First-principles data

Ru2PtAl4 (space group R-3m) by MACE-MPA-0 (machine-learned potential) => atomic volume 14.9 Å³ per atom
ordered GaAs0.875Sb0.125 (space group I-42m) by r2SCAN meta-GGA => atomic volume 23.5 Å³ per atom